HISS predicts that InSe3 (P1) (remark: doubtful) has a hole effective mass (harmonic mean over directions) of 0.896 mₑ. vdW-DF2 predicts that a Ga atom occupying a Si lattice site (Ga_Si) in V₄SiSb₂ (C2/c) (1 out of 4) has a density of states N(E) averaged over approximately EF ± 0.4 eV of 0.838 states/eV per atom. DFT (PBEsol) gives a La atom occupying a Sr lattice site (La_Sr) in SrCuP (P6̄m2) (1 out of 8) a density of states N(E) averaged over approximately EF ± 0.4 eV of 0.311 states/eV per atom. HSE06 hybrid DFT predicts that Mg2Tl (P-62m) has a density of states N(E) averaged over approximately EF ± 0.2 eV of 0.321 states/eV per atom.